DFT results

TASK run on C dangling bond (backed by three Si, a C adatom over a second-layer C) with added H near the interface of SiO2 on the polar faces of 4H-SiC, a-SiO2, 0.4 Å from interface 1 with the Si-terminated (0001) face of 4H-SiC (remark: one site in one model; one charge is only metastable; a lower structure may be missing; the same calculation in HSE06 missed its lab check) finished: defect level (+1/0) above EV of 4H-SiC = -0.46 eV